First-principles data

| formula | space group | system | method | result |
|---|---|---|---|---|
| Hf2Cr3Si | P63/mmc | germanium at the silicon position (GeSi), 25% Ge doping | DFT-r2SCAN | a-axis lattice constant 4.966 Å; unit-cell edge length c 8.260 Å; average distance from the dopant site to its 6 nearest neighbors 2.572 Å; relative change in volume per atom 0.625 % |
| PtNb2Se6 | C2/m | - | DFT (LDA) | DOS near EF (about ±0.4 eV) 0.230 states/eV per atom |